Within r2SCAN on HSE06 geometries, interstitial Nb in diamond cubic Si (space group Fd-3m) (charge 0, spin 1/2, about C3v symmetry, nucleus: Nb with 10 Si at 2.45 to 2.81 Å, part of the defect and with the most spin) (remark: not checked against measurements; sensitive to the k-mesh) is found to have a C_Q(⁹³Nb) of -16.4 MHz.
A Nb_Hf center in baddeleyite-type HfO2 (charge -1, spin 1, about C1 symmetry, nucleus: Nb with 7 O at 2.11 to 2.28 Å, part of the defect and with the most spin) was studied in HSE06 (remark: not checked against measurements), where its C_Q(⁹³Nb) equals 44.6 MHz and its η_EFG equals 0.84.